Calculated properties

HSE06 gives FeCuBaF7 in Cc a theoretical minimum direct band gap of 3.91 eV.

r²SCAN gives PdNi2 in I4/mmm a d(log moment)/d(log volume) of 0.48 and a B of 200 GPa.